First-principles data

compound; symmetry; system; method; frequency below which heat is carried in 100 nm grains (50%) [cm-1]; frequency below which heat is carried in 100 nm grains (90%) [cm-1]
filled skutterudite CeOs₄P₁₂; -; for T = 600 K; DFT-r2SCAN; 106; 247
Mg₂NiNb₂O₈; C2/c; for T = 600 K; r²SCAN+U; 85; 371
InGaSeS; P3̄m1; for T = 300 K; r²SCAN+rVV10; 66; 105
CuPt2F12; P-1; at 300 K; r²SCAN+rVV10; 44; 150